{"formula": "Ag2Cu3NiSi2", "sg": "No. 160", "case": "pressure: 3 GPa", "xc": "PBE", "D(E) averaged from about 0.2 eV below to about 0.2 eV above EF [states/eV per atom]": 0.347}
{"formula": "rock-salt InSb", "xc": "LDA", "incompressibility [GPa]": 62, "lab value": "InSb (zincblende, F-43m): bulk modulus = 47 GPa"}
{"formula": "SnMoS4", "sg": "No. 187", "case": "-0.75% isotropic strain within the (0001) plane", "xc": "PBE+D3(BJ)", "strain energy [meV/atom]": 1.782, "⟨σ∥⟩ (tension positive) [GPa]": -1.845}
{"formula": "ordered Mg0.4Zn0.6O", "sg": "No. 8", "xc": "AM05", "remark": "doubtful", "hole effective mass mh* harmonically averaged over directions [m₀]": 0.751}
{"formula": "B6P5N", "sg": "No. 8", "xc": "PBEsol", "atomic volume [Å³ per atom]": 10.5}
{"formula": "Li2Pd3SeO8", "sg": "No. 166", "xc": "SevenNet-l3i5 (machine-learned potential)", "atomic volume [Å³ per atom]": 12.1}
{"formula": "LiCuZr4Sb6", "sg": "No. 121", "case": "under uniaxial strain of -1% in the [110] direction", "xc": "PBEsol", "remark": "doubtful", "strain energy [meV/atom]": 0.361}
{"formula": "Pd3Al7", "sg": "No. 229", "xc": "EAM (force field)", "atomic volume [Å³ per atom]": 18.0}
{"formula": "Cd5HgS2Se4", "sg": "No. 156", "xc": "PET-OMAD-S (machine-learned potential)", "atomic volume [Å³ per atom]": 27.1}
{"formula": "Bi2Te2Se", "case": "2D slab, isotropic in-plane strain of -2%", "xc": "PET-OMat-S+D3(BJ) (machine-learned potential)", "remark": "without LO-TO splitting", "maximum zone-center phonon frequency (no LO-TO splitting) [1/cm]": 178}
{"formula": "MgTiO3", "sg": "No. 12", "case": "+1% isotropic strain within the (001) plane", "xc": "PBE", "distance from magnesium to the furthest atom in its first coordination sphere [Å]": 1.995, "lattice strain perpendicular to the (001) planes [%]": -0.990}
{"formula": "Ti3CrMo2N6", "sg": "No. 174", "xc": "PBE", "D(E) averaged from about 0.4 eV below to about 0.4 eV above EF [states/eV per atom]": 0.299, "spin polarisation of the electronic states near the Fermi level [%]": 22.59, "max. atomic spin moment ms [Bohr magnetons]": 0.477}
{"formula": "In6PNAs4", "sg": "Pmm2", "xc": "GFN1-xTB (tight binding)", "atomic volume [Å³ per atom]": 25.3}
{"formula": "Mn3Pd5Ni6As7", "sg": "No. 174", "xc": "PBE", "max. atomic spin moment ms [Bohr magnetons]": 2.240}
{"formula": "Pb2ZrTiO6", "sg": "No. 25", "case": "+1% isotropic strain within the (010) plane", "xc": "MACE-MPA-0 (machine-learned potential)", "remark": "doubtful: it relaxed to a cell whose proportions differ from the given one's by over 8%", "atomic volume [Å³ per atom]": 14.9}
{"formula": "TiTaSiGe", "sg": "No. 8", "case": "under +5.4% shear between [001] and [010]", "xc": "LDA", "D(E) averaged from about 0.2 eV below to about 0.2 eV above EF [states/eV per atom]": 0.507, "Fermi velocity averaged over the Fermi surface [10⁵ m/s]": 4.298}